First-principles data

1. tantalum nitride (TaN) in P-6m2, solute Mo atoms, rich limits set by the pure elements or spontaneous vacancies, ignoring other compounds: PBEsol on r²SCAN geometries (remark: the same calculation in r2SCAN missed its lab check) equilibrium activation energy of diffusion by Ta vacancies, from its most stable site (Ta-rich) 7.22 eV, equilibrium activation energy of diffusion by Ta vacancies, from its most stable site (N-rich) 4.55 eV
2. Ta2N in P-31m, dissolved Ru, rich limits set by the pure elements or spontaneous vacancies, ignoring other compounds: optB86b-vdW on r²SCAN geometries (remark: the same calculation in r2SCAN missed its lab check) equilibrium activation energy of diffusion by Ta vacancies, from its most stable site (Ta-rich) 5.42 eV, equilibrium activation energy of diffusion by Ta vacancies, from its most stable site (N-rich) 3.87 eV
3. tantalum disilicide (TaSi2) in P6_222, solute Co atoms, rich limits set by the pure elements or spontaneous vacancies, ignoring other compounds: PBEsol on r²SCAN geometries (remark: the same calculation in r2SCAN missed its lab check; this route is in doubt) equilibrium activation energy of diffusion by Ta vacancies, from its most stable site (Ta-rich) 10.10 eV, equilibrium activation energy of diffusion by Ta vacancies, from its most stable site (Si-rich) 6.65 eV